First-principles data

When trigonal Ni3Hf7S14 (space group P-3, no. 147) is calculated with GGA-PBEsol, the mass per unit volume is 7.12 g/cm³, the energy relative to competing phases is 25 meV per atom and the density of states at the Fermi level is 0.19 per eV per atom.

We ran r2SCAN meta-GGA on tetragonal Sr4Ca2V5MoO18 (space group P4/mmm, no. 123) and found that its mass per unit volume is 5.20 g/cm³, its energy relative to competing phases is 24 meV per atom, its cohesive energy is 6.01 eV/atom and its density of states at the Fermi level is 0.25 per eV per atom.

When Sc3MnCo4Ru4Al4 (space group P-43m) is calculated with r2SCAN meta-GGA, the mass per unit volume is 7.09 g/cm³, the energy relative to competing phases is 42 meV per atom, the cohesive energy is 5.11 eV/atom and the density of states at the Fermi level is 0.63 per eV per atom.

When GaTaO4 (space group Pnc2) is calculated with r2SCAN meta-GGA, the mass per unit volume is 8.19 g/cm³, the energy relative to competing phases is 27 meV per atom and the cohesive energy is 6.35 eV/atom.

When Ho2ZnIn3 (space group P3m1) is calculated with r2SCAN meta-GGA, the mass per unit volume is 8.71 g/cm³, the energy relative to competing phases is 6 meV per atom and the density of states at the Fermi level is 0.36 per eV per atom.

We ran r2SCAN meta-GGA on Ti3BeB5 (space group P-62m) and found that its mass per unit volume is 4.30 g/cm³, its energy relative to competing phases is 18 meV per atom, its cohesive energy is 6.36 eV/atom and its density of states at the Fermi level is 0.20 per eV per atom.

We ran r2SCAN+U on HfVO4 (space group P21/c) and found that its mass per unit volume is 7.43 g/cm³ and its energy relative to competing phases is 79 meV per atom.

When high-pressure orthorhombic iron tetraphosphide is calculated with r2SCAN meta-GGA, the mass per unit volume is 4.24 g/cm³, the energy relative to competing phases is 27 meV per atom and the cohesive energy is 3.97 eV/atom. Experiment gives it a density of 4.22 g/cm³ (orthorhombic high-pressure (p), 298 K, X-ray density).

When cubic Ni3Zn3Ge4 (space group Im-3m, no. 229) is calculated with r2SCAN meta-GGA, the mass per unit volume is 7.55 g/cm³, the energy relative to competing phases is 72 meV per atom, the cohesive energy is 3.51 eV/atom and the density of states at the Fermi level is 0.27 per eV per atom.

When hexagonal AgCd3 (space group P-6m2, no. 187) is calculated with r2SCAN meta-GGA, the mass per unit volume is 9.21 g/cm³, the energy relative to competing phases is 20 meV per atom, the cohesive energy is 1.55 eV/atom and the density of states at the Fermi level is 0.27 per eV per atom.

When LiB12 (space group I-42m) is calculated with r2SCAN meta-GGA, the mass per unit volume is 2.27 g/cm³, the cohesive energy is 5.83 eV/atom and the density of states at the Fermi level is 0.207 per eV per atom.

When orthorhombic calcium silicon nitride (CaSiN2) (space group P212121, no. 19) is calculated with r2SCAN meta-GGA, the mass per unit volume is 3.35 g/cm³, the energy relative to competing phases is 16 meV per atom and the cohesive energy is 5.51 eV/atom.

When monoclinic Cs5AlO4 (space group C2/c, no. 15) is calculated with r2SCAN meta-GGA, the mass per unit volume is 4.67 g/cm³, the energy relative to competing phases is 56 meV per atom and the cohesive energy is 3.59 eV/atom.

When Mg2Zn3O8H8Br6 (space group P-1) is calculated with r2SCAN+rVV10, the mass per unit volume is 3.71 g/cm³, the energy relative to competing phases is -17 meV per atom and the cohesive energy is 3.52 eV/atom.

We ran r2SCAN meta-GGA on trigonal Al2TaN3 (space group P3m1, no. 156) and found that its mass per unit volume is 7.27 g/cm³ and its cohesive energy is 6.24 eV/atom.

We ran r2SCAN meta-GGA on KNaSnSi3As6 (space group P-1) and found that its mass per unit volume is 3.83 g/cm³, its energy relative to competing phases is 8 meV per atom and its cohesive energy is 3.34 eV/atom.

When rhombohedral dititanium nitride (Ti2N) (space group R-3m, no. 166) is calculated with r2SCAN+D3, the mass per unit volume is 4.96 g/cm³, the energy relative to competing phases is 80 meV per atom and the density of states at the Fermi level is 0.40 per eV per atom. In the lab, Ti2N (P42/mnm) shows a density of 4.91 g/cm³ (X-ray density).

When orthorhombic tantalum trifluoride (TaF3) (space group Immm, no. 71) is calculated with r2SCAN+rVV10, the mass per unit volume is 8.02 g/cm³, the energy relative to competing phases is 312 meV per atom and the cohesive energy is 5.55 eV/atom.

We ran r2SCAN meta-GGA on tetragonal Ta3Nb3V2Ir8Ge8 (space group P-4, no. 81) and found that its mass per unit volume is 12.05 g/cm³, its energy relative to competing phases is 8 meV per atom and its cohesive energy is 6.52 eV/atom.

We ran r2SCAN meta-GGA on cubic Y4BS3 (space group Pm-3m, no. 221) and found that its mass per unit volume is 4.66 g/cm³ and its density of states at the Fermi level is 0.234 per eV per atom.

We ran r2SCAN+U on tetragonal CuBe4O5 (space group P42/mmc, no. 131) and found that its mass per unit volume is 3.94 g/cm³ and its energy relative to competing phases is 23 meV per atom.

When rhombohedral SrAg4Sb2 (space group R-3m, no. 166) is calculated with r2SCAN+rVV10, the mass per unit volume is 7.86 g/cm³, the energy relative to competing phases is 16 meV per atom, the cohesive energy is 3.24 eV/atom and the density of states at the Fermi level is 0.14 per eV per atom.

When tetragonal Li4Zn2GaAl (space group P-4m2, no. 115) is calculated with r2SCAN meta-GGA, the mass per unit volume is 3.66 g/cm³, the energy relative to competing phases is 1 meV per atom, the cohesive energy is 2.24 eV/atom and the density of states at the Fermi level is 0.23 per eV per atom.

We ran r2SCAN meta-GGA on rhombohedral Rb6MgTl6Sn6 (space group R-3, no. 148) and found that its mass per unit volume is 5.63 g/cm³, its energy relative to competing phases is 31 meV per atom and its cohesive energy is 2.23 eV/atom.